DFT results

Compound  Space group  Case  Theory  Remark  WF [eV]
tetragonal Nb3Ru4Cu  I4/mmm  (100) slab, t_film = 8.8 Å  r2SCAN+rVV10+SOC  -  4.66
tetragonal TaWSi4  P4/mmm  (101) slab, t_film = 12.0 Å  HSE06 hybrid DFT  -  5.08
BaRh2GeP  -  (100)-cut slab, around 8 Å in thickness  DFT (PBEsol)  -  3.90
trigonal CoAg2Cu3  P-3m1  (10-10) slab, t_film = 9.2 Å  r2SCAN meta-GGA  -  4.34
Ta2WB2  -  (100)-cut slab, thickness t ≈ 12 Å (ordered-cell indices), Mo substitution at the outermost Ta sites  DFT (PBEsol)  -  4.63
CaLa2Ir  -  (11-20)-cut slab, thickness t ≈ 8 Å (ordered-cell indices), Y substitution at the outermost Ca sites  HSE06 hybrid DFT  -  2.88
monoclinic CaZnAs  C2/m  (100) slab, t_film = 9.8 Å  SG4  -  3.11
hexagonal Sc6PtSe2  P-62m  (10-10) slab, t_film = 19.4 Å  optB88-vdW  -  3.36
trigonal Zr3NbAl2C2  P3m1  (11-20) slab, t_film = 8.1 Å  DFT (PBEsol)  -  3.11
Co2Hf3Si4  C2/m  (110) surface, 3.6 Å film  r2SCAN meta-GGA  -  3.89
tetragonal YAg8  I4/mmm  (110) slab, t_film = 18.6 Å  DFT (PBEsol)  -  4.33
TaSn3S6Se2  -  neutral sulfur vacancy (site 6 of 6) in a sheet, supercell of 36 atoms  HSEsol  doubtful  5.28